{"formula": "glassy InGaZnO₄", "case": "O atom (bonded to 1 Ga and 2 Zn; to 1 In, 1 Ga and 2 Zn without the defect; 3.03 Å from the defect) at interstitial H (charge -1; as H on metal; nearest metals Zn at 1.7 Å, Zn at 1.7 Å, Ga at 2.2 Å, In at 2.8 Å and In at 3.0 Å)", "xc": "LAK on r²SCAN geometries", "remark": "such values missed their lab check; a learned potential made the glass; usually not the lowest form at this charge; the sign means little, as η is near 1", "electric quadrupole coupling constant C_Q of the O-17 nucleus [MHz]": 3.04}